DFT results

| Crystal | Symmetry | Theory | Remark | Enthalpy of mixing ΔH_mix from the Cmmm end members Ta5V and Ta5Zr [meV/atom] |
|---|---|---|---|---|
| Ta10ZrV | C2/m | mBEEF | doubtful: it includes the strain energy of another functional's geometry | 19.96 |